Calculated properties

At the r2SCAN+rVV10 level, LiCdPSe4 (I-4) shows a conduction-band effective mass of 1.20 m₀.
According to r2SCAN shifted to the HSE06 gap, CaTiSb(PO4)3 (R3c) has a long-wavelength limit of the optical refractive index n_∞ of 1.79, an electronic part of the relative permittivity (ε_el) of 3.21, a refractive index n (λ = 589 nm) of 1.84, a long-wavelength refractive-index anisotropy of 0.011, a birefringence at 589 nm of 0.010 and an Abbe number V_d of 25.
According to r²SCAN, La3PtCu2In3 (P-62m) has a Fermi-level DOS projected onto La 5d orbitals (per eV per La atom) of 0.92, a Fermi-level DOS projected onto La 4f orbitals (per eV per La atom) of 0.092, a Fermi-level DOS projected onto Pt 5d orbitals (per eV per Pt atom) of 0.19, a Fermi-level DOS projected onto Cu 3d orbitals (per eV per Cu atom) of 0.075, a Fermi-level DOS projected onto In 5s orbitals (per eV per In atom) of 0.021 and a Fermi-level DOS projected onto In 5p orbitals (per eV per In atom) of 0.59.
At the r2SCAN shifted to the HSE06 gap level, Ag3O2(CO3)2 (P21/c) shows a refractive index for 589 nm light polarised at an angle of 30° to the a-axis of 1.59, a n(589 nm) at 28° from c of 2.55 and an index of refraction for b-polarized light (589 nm) of 2.83.